r2SCAN, from the optical spectrum run on Pb4Os6O19 (I23) finished: plasma energy of the free electrons = 0.49 eV
r2SCAN, from the optical spectrum run on Y3BCl3 (I4132) finished: plasma energy of the free electrons = 1.99 eV
r2SCAN+rVV10, from the optical spectrum run on Ho3Ga4 (Immm) finished: plasma energy of the free electrons = 3.15 eV
r2SCAN, from the optical spectrum run on Ta3ZrN6 (P21/m) finished: plasma energy of the free electrons = 1.89 eV